Q: What does DFT (r2SCAN) give for BeThN<sub>2</sub> [I-42d]?
A: The crystal density is 9.30 g/cm3, the formation energy ΔE<sub>cp</sub> relative to the most competing phases is 454 meV atom⁻¹ and the cohesive energy per atom is 5.96 eV atom⁻¹.
Experimentally, BeThN2 (hexagonal) has a density of 9.464 g/cm³ (X-ray density).